KNa2GaH6 (Fm-3m) was studied in r²SCAN (remark: doubtful: the cell and its end members may not have kept one structure), where its excess enthalpy over a mechanical mixture of Fm-3m K3GaH6 and Fm-3m Na3GaH6 equals 124.5 meV atom⁻¹.